monoclinic Al6C5 (space group C2/m) by SevenNet-0 (machine-learned potential) => volume 11 Å³/atom
Pd6AlBi (space group P4/mmm), -0.5% uniaxial strain along [001] by PBEsol => volume 15 Å³/atom